Calculated properties

VWAsP (space group Pmn21), (010) surface, 5.7 Å film by r2SCAN => WF 5.0 eV
Al3GaPAs3 (space group No. 156), neutral phosphorus-on-gallium antisite, 32-atom supercell by PBEsol => computed highest occupied to lowest unoccupied eigenvalue gap 0.000 eV